second transition state in the aqueous cleavage of the Sn-O bond of Sn(OH)3-OZn(OH)(H2O)2 (a cluster model of an oxide of In, Ga, Zn or Sn, such as IGZO or ITO) by H3PO4, 3 further explicit waters, etchant at 1 mol/L, a path on which the metal first binds the new group; at this point: H transfer
functional: B3LYP-D4/C-PCM
Sn-O distance (bond to the leaving group): 2.313 Å
magnitude of the imaginary frequency: 415 cm-1

transition state in the aqueous cleavage of the Sn-O bond of Sn(OH)3-OSn(OH)3 (a cluster model of SnO2) by OH⁻, 6 further explicit waters, etchant at 1 mol/L, hydrolysis; at this point: Sn-O breaks
functional: B3LYP-D4/C-PCM
Sn-O distance (bond to the leaving group): 3.180 Å
magnitude of the imaginary frequency: 90 cm-1

the intermediate in the aqueous cleavage of the Sn-O bond of Sn(OH)3-OSn(OH)3 (a cluster model of SnO2) by H2PO4⁻, 3 further explicit waters, etchant at 1 mol/L, a path on which the metal first binds the new group; at this point: with the bond whole and a new group other than water on the metal
functional: B3LYP-D4/C-PCM
Sn-O distance (bond to the leaving group): 2.170 Å

gaseous Sn(O)H⁺, singlet, rearranged, cation of: hydridooxotin
functional: ωB97X-D3(BJ)
Sn-O distance: 1.860 Å
Sn-H distance: 2.821 Å
H-Sn-O angle: 1 degrees

the first transition state in the aqueous cleavage of the Sn-O bond of Sn(OH)3-OSn(OH)3 (a cluster model of SnO2) by F⁻, 1 further explicit water, etchant at 1 mol/L, a path on which the metal first binds the new group; at this point: Sn-F forms and H transfer
functional: B3LYP-D4/C-PCM
Sn-O distance (bond to the leaving group): 1.958 Å
magnitude of the imaginary frequency: 69 cm-1
Sn-F distance (forming bond): 2.885 Å
angle between the forming bond and the bond to the leaving group: 80 degrees

transition state in the aqueous cleavage of the Sn-O bond of Sn(OH)3-OSn(OH)3 (a cluster model of SnO2) by acid hydrolysis with H3O⁺, 1 further explicit water, etchant at 1 mol/L, hydrolysis; at this point: Sn-O breaks
functional: B3LYP-D4/C-PCM
Sn-O distance (bond to the leaving group): 3.219 Å
magnitude of the imaginary frequency: 61 cm-1

gaseous Sn(OtBu)4, name: tetrakis(tert-butoxo)tin
functional: ωB97X-D3(BJ)
Sn-O distance (center to ligand): 1.942 Å
smallest O-Sn-O angle: 108 degrees
largest O-Sn-O angle: 113 degrees

gaseous Sn(OSiMe3)4
functional: PBE0-D3(BJ)
Sn-O distance (centre to ligand): 1.929 Å
intrinsic atomic orbital charge on the central Sn: 1.85 e
Bader charge on the central Sn: 2.54 e

the second transition state in the aqueous cleavage of the Sn-O bond of Sn(OH)3-OSi(OH)3 (a cluster model of a silicate of Sn) by HF, 3 further explicit waters, etchant at 1 mol/L, a path on which the metal first binds the new group; at this point: Sn-O breaks
functional: B3LYP-D4/C-PCM
Sn-O distance (bond to the leaving group): 3.241 Å
magnitude of the imaginary frequency: 51 cm-1

TS2 for Sn–O cleavage in Sn(OH)3-OSn(OH)3 (SnO2 cluster model) by HF + H3O⁺ in water, 3 further explicit waters, etchant at 1 mol/L, its parts already together, a path on which the metal first binds the new group; at this point: Sn-O breaks
functional: B3LYP-D4/C-PCM
Sn-O distance (bond to the leaving group): 3.138 Å
magnitude of the imaginary frequency: 90 cm-1

reaction intermediate for cleavage of the Sn–O bond in Sn(OH)3-OSn(OH)3 (SnO2 cluster model) by HCl in aqueous solution, 3 further explicit waters, etchant at 1 mol/L, its parts already together, a path on which the metal first binds the new group; at this point: with the bond whole and a new group other than water on the metal
functional: B3LYP-D4/C-PCM
Sn-O distance (bond to the leaving group): 2.118 Å
Sn-Cl distance (new bond): 2.438 Å
angle between the new bond and the bond to the leaving group: 91 degrees

the first intermediate in the aqueous cleavage of the Sn-O bond of Sn(OH)3-OZn(OH)(H2O)2 (a cluster model of an oxide of In, Ga, Zn or Sn, such as IGZO or ITO) by HF with H3O⁺, 3 further explicit waters, etchant at 1 mol/L, its parts already together, a path on which the metal first binds the new group; at this point: with the bond whole and a new group other than water on the metal
functional: B3LYP-D4/C-PCM
Sn-O distance (bond to the leaving group): 2.120 Å
Sn-F distance (new bond): 2.016 Å
angle between the new bond and the bond to the leaving group: 170 degrees

gaseous Sn(OH)
functional: PBE0-D3(BJ)
Sn-O distance (centre to ligand): 1.985 Å
intrinsic atomic orbital charge on the central Sn: 0.47 e
Bader charge on the central Sn: 0.65 e

first transition state in the aqueous cleavage of the Sn-O bond of Sn(OH)3-OSi(OH)3 (a cluster model of a silicate of Sn) by HF, 3 further explicit waters, etchant at 1 mol/L, a path on which the metal first binds the new group; at this point: Sn-F forms and 2 H transfers
functional: B3LYP-D4/C-PCM
Sn-O distance (bond to the leaving group): 2.048 Å
magnitude of the imaginary frequency: 61 cm-1
Sn-F distance (forming bond): 2.857 Å
angle between the forming bond and the bond to the leaving group: 86 degrees

the second intermediate in the aqueous cleavage of the Sn-O bond of Sn(CH3)(OH)2-OSn(OH)2CH3 (a cluster model of a tin-oxo resist) by H2PO4⁻, 3 further explicit waters, etchant at 1 mol/L, a path on which the metal first binds the new group; at this point: with the bond whole and a new group other than water on the metal
functional: B3LYP-D4/C-PCM
Sn-O distance (bond to the leaving group): 2.096 Å

the first transition state in the aqueous cleavage of the Sn-O bond of Sn(OH)3-OGa(OH)2(H2O) (a cluster model of an oxide of In, Ga, Zn or Sn, such as IGZO or ITO) by HF with H3O⁺, 3 further explicit waters, etchant at 1 mol/L, its parts already together, a path on which the metal first binds the new group; at this point: Sn-F forms
functional: B3LYP-D4/C-PCM
Sn-O distance (bond to the leaving group): 2.083 Å
magnitude of the imaginary frequency: 102 cm-1
Sn-F distance (forming bond): 3.005 Å
angle between the forming bond and the bond to the leaving group: 82 degrees